{"compound": "tetragonal Co2Zn2Ga (100) surface", "space_group": "P4/mbm", "system": "d_slab = 11.8 Å", "method": "r²SCAN", "remark": "doubtful", "surface energy [J/m²]": 1.5}
{"compound": "rhombohedral Na2PbMnCl6", "space_group": "R3", "system": "S-on-Cl substitution (site 1 of 2), substituted fraction x = 1/24", "method": "LDA", "net spin moment of the cell [μB]": 19, "largest spin moment on one atom [μB]": 4.758}
{"compound": "In3AlN3P", "space_group": "Cm", "system": "(010) surface, 7.1 Å film", "method": "LAK", "ionization energy [eV]": 4.4}
{"compound": "RuFeAl2", "space_group": "Fm-3m", "system": "(110) surface, 6.2 Å film", "method": "GGA-PBEsol", "magnetic moment [μB per atom]": 0.6}
{"compound": "orthorhombic SnSi5C6", "space_group": "Pmm2", "system": "neutral O at an interstitial site, 48-site supercell", "method": "HSEsol", "computed widest gap near the Fermi level [eV]": 1.504, "computed gap between filled and empty levels [eV]": 1.504}
{"compound": "monoclinic Nb2Sn3S10", "space_group": "C2/m", "method": "PET-MAD-S 1.6+D3(BJ) (machine-learned potential)", "volume [Å³ per atom]": 22}
{"compound": "ZnTa2O6", "space_group": "Imm2", "system": "N substituting for O (site 2 of 3), 1 in 24", "method": "r²SCAN", "lattice constant a [Å]": 5.631, "lattice constant b [Å]": 7.524, "lattice constant c [Å]": 5.142, "mean distance from the doped site to its 2 nearest neighbours [Å]": 1.982, "change in volume per atom [%]": 0.450}
{"compound": "rhombohedral BaLa3 (10-10) surface", "space_group": "R-3m", "system": "d_slab = 10.8 Å", "method": "GGA-PBEsol", "work function [eV]": 2.7}